Calculated properties

zinc-blende SiGe (space group F$\bar{4}$3m), vacancy–B defect pair (V$_\text{Si}$–B$_\text{Ge}$), ordered alloy, charge state +1, C_3v symmetry by DFT (r2SCAN) -> mean distance from B to 3 Si neighbours (for the defect's B, 64-site cell, one k-point) 2.035 Å, net spin moment 0 μB